Within ωB97X-D3(BJ), gaseous SbCl2I⁻ (doublet, anion of: dichloroiodoantimony) is found to have a highest Hirshfeld atomic spin density on any Cl atom of 0.07 and a Hirshfeld spin population on the I atom of 0.06.

gaseous ScCl3(OMe2)⁺ (doublet, cation of: trichloro(dimethyl ether)scandium) was studied in ωB97X-D3(BJ), where its highest Hirshfeld atomic spin density on any Cl atom equals 0.50 and its Hirshfeld spin population on the dimethyl ether ligand equals 0.00.

Within ωB97X-D3(BJ), gaseous MoCl3(OiPr) (name: trichloro(isopropoxo)molybdenum) is found to have a highest Hirshfeld atomic spin density on any Cl atom of 0.13 and a Hirshfeld spin population on the isopropoxide ligand of 0.09.

gaseous BCl2(OH)⁻ (doublet, anion of: dichloro(hydroxy)borane) was studied in ωB97X-D3(BJ) (remark: the ion is at best metastable), where its highest Hirshfeld atomic spin density on any Cl atom equals 0.12 and its spin population (Hirshfeld) of the hydroxido ligand equals 0.11.